Calculated properties

Crystal; Space group; Case; Theory; Calculated electronic band gap [eV]; lab value
HfTiO4; P-3m1; -; HSE03; 4.8; HfTiO4 (orthorhombic, Pbcn): optical gap = 3.42 eV (nanostructure, nanocrystalline sputtered film, allowed indirect transition, optical transmission)
Ga6P2AsSb3; Pmm2; at the lattice parameters of In6P2AsSb3; RPBE; 0.0; -